* bare ruthenium(0001), H2 adsorbed on a full inhibitor layer of isopropanol (bound by iPrOH → C3H7O* + ½ H2; 3.8 per nm²), A = 1.57 nm² per cell: r²SCAN+rVV10 (remark: this method missed its lab check on layers' densities and losses; the adsorbed molecule has a nearly broken bond) adsorption energy of the intact molecule, negative when bound -0.45 eV
* clean TiN (100) facet, reaction Ir(acac)3 → IrC5H7O2* + C5H7O2* + C5H7O2* (in which further bonds part too; Ir(acac)3 = tris(acetylacetonato)iridium), 1.78 nm² supercell, gas pressure 10 Pa: transition-state theory on r²SCAN+rVV10 (remark: this method missed its lab check on sticking probabilities; a structure isn't fully relaxed; other bonds change too) log10 k_r (reverse reaction, k_r in s⁻¹) at 250 °C -9.6